DFT results

InN (+2.25% biaxial strain in the (0001) plane) was studied in PET-OMat-S (machine-learned potential), where its lowest Γ-point phonon frequency excluding acoustic modes (imaginary reported as negative) equals 90.33 cm-1.

BiPb2LaO6 in R-3 was studied in DFT (LDA), where its conduction-band effective mass equals 0.50 m₀.

Si4CSn2Ge in P1 (Cm order with 33% unlike pairs) was studied in optPBE-vdW, where its electronic DOS in a window of about ±0.4 eV centered on the Fermi energy equals 0.231 states/eV per atom.

ZnPd3Sc2Si4 in P-4m2 was studied in DFT-PBEsol, where its electronic DOS in a window of about ±0.2 eV centered on the Fermi energy equals 0.309 states/eV per atom, its shear modulus (VRH average) equals 52.26 GPa, its aggregate Young's modulus Y (VRH) equals 139.4 GPa, its elastic constant C11 equals 181.3 GPa, its elastic constant C12 equals 106.6 GPa and its elastic constant C13 equals 115.4 GPa.

Ge3SeTe2 in P3m1 was studied in GW (G₀W₀@HSE06), where its theoretical bandgap equals 0.64 eV.

Within DFT-PBEsol, BaAsO3 in Fm-3m is found to have a harmonic mean of the directional hole effective masses of 0.616 m₀.

Within TM, HgCdBeSe3 in Cm (remark: doubtful: it includes the strain energy of another functional's geometry) is found to have a formation energy per atom of -0.44 eV/atom.

CO2 in P4_2/mnm (at 2 GPa) was studied in HSE06+D3, where its a-axis lattice constant equals 4.091 Å, its c lattice constant equals 4.609 Å, its ρ equals 1.895 g/cm^3, its average nearest-neighbor distance ⟨d_NN⟩ equals 1.161 Å, its shortest O–neighbor distance in the first coordination shell equals 1.161 Å and its maximum first-shell bond length around oxygen equals 1.161 Å. Measurements on CO2 (cubic, Pa-3) at ambient pressure find a density of 1.56 g/cm³ (194 K).